Q: What does rev-vdW-DF2 give for Sb in place of one Si atom in the top plane of the Si/Ti-terminated Ti5Si3(0001) surface?
A: The z(Sb) − z(top atoms of clean surface) is 0.53 angstrom, the deviation of the antimony atom from the regular lattice position is 0.53 angstrom, the r(Sb–nearest Ti) is 2.73 angstrom, the Bader charge of the antimony atom is -1.13 e and the largest host-lattice atomic displacement u_max is 0.28 angstrom.